compound, system, functional, remark, result
SiO2 on the polar faces of 4H-SiC, added C atom (bonded to 1 C at 1.37 Å and 2 Si at 1.77 to 1.79 Å; 6.8 Å into the 4H-SiC from the interface at the Si face (0001) of 4H-SiC) at interstitial C (charge 0; spin moment 2 μB; 6.8 Å into the 4H-SiC from the interface at the Si face (0001) of 4H-SiC) in a stack, r2SCAN ΔSCF on HSE06 geometries, atoms' shifts narrowly missed their lab check; one small model of the interface; the mean of any spin-split line, C 1s XPS peak shift toward higher binding energy relative to the mean line inside defect-free 4H-SiC -0.40 eV
(101) surface of α-cristobalite SiO₂ bearing 2.4 trimethylsiloxy and 2.4 OH groups per square nanometer, "C atom (in C5H5F3O2; bonded to O and 2 C, and to C of the surface) of reacted trifluoroacetylacetone (enol) (turned into C6H8F3O2 (with CH3 from the slab, on Si)), adsorbed at an areal density of 0.61/nm²", PBEsol ΔSCF on r2SCAN+rVV10 geometries, not checked against measurements; one of several forms of this termination; other products may be lower, "core-level C 1s binding-energy shift (relative to C bonded to O and 2 C in gaseous Htfac, 1.24, 1.41 and 1.54 Å from its heavy neighbours) -1.54 eV"
a-HfO₂ with OH coverage of 6.7 nm⁻², "C atom (bonded to 2 H, N and C) of intact adsorbed HNEtMe, adsorbed at an areal density of 0.84/nm²", HSE06 ΔSCF on r2SCAN+rVV10 geometries, "not checked against measurements; one small patch, and a learned potential made the glass", "core-level C 1s binding-energy shift (relative to C bonded to 2 H, N and C in gaseous HNEtMe) -0.62 eV"
bare (0001)-oriented ruthenium surface, "C atom (bonded to 3 H and Al) of intact adsorbed AlMeCl2, adsorbed at an areal density of 0.99/nm²", PBEsol ΔSCF on r2SCAN+rVV10 geometries, "not checked against measurements; at best metastable, as a reacted form is lower", "core-level C 1s binding-energy shift (relative to C bonded to 3 H and Al in gaseous AlMeCl2, after adding the adsorbate-free surface's work function) -2.36 eV"